Computed values

| compound | system | theory | remark | result |
|---|---|---|---|---|
| hydroxylated β-Ga₂O₃(010) (5.8 terminal OH/nm², 5.8 bridging OH/nm²) | Zr atom (in C9H17N2Zr; bonded to 2 N and 5 C, and to 3 O of the surface) of the adsorbed product of the step O-H* + ZrCp(NMe2)3 → O-Zr(C5H5)(NMe2)2* + HNMe2, coverage 0.73 per nm² | r²SCAN+rVV10 | the product may have lower forms | length of the shortest zirconium–nitrogen bond 2.10 angstrom; longest Zr–N bond 2.33 angstrom; length of the shortest zirconium–carbon bond 2.54 angstrom; longest Zr–C bond 2.61 angstrom; closest Zr–O contact distance to the surface 2.21 angstrom; largest Zr(adsorbate)–O(surface) bond distance 2.29 angstrom |
| hydroxylated ZnO(10-10) surface of wurtzite with 3.0 terminal OH, 3.0 bridging OH and 3.0 H₂O molecules per nm² | Zr atom (in C6H18N3Zr; bonded to 3 N, and to 2 O of the surface) of the adsorbed product of the step O-H* + Zr(NMe2)4 → O-Zr(NMe2)3* + HNMe2, coverage 0.75 per nm² | r²SCAN+rVV10 | the product may have lower forms | length of the shortest zirconium–nitrogen bond 2.06 angstrom; longest Zr–N bond 2.09 angstrom; closest Zr–O contact distance to the surface 2.13 angstrom; largest Zr(adsorbate)–O(surface) bond distance 2.23 angstrom; height h above the top non-H atom of the adsorbate-free slab 1.7 angstrom |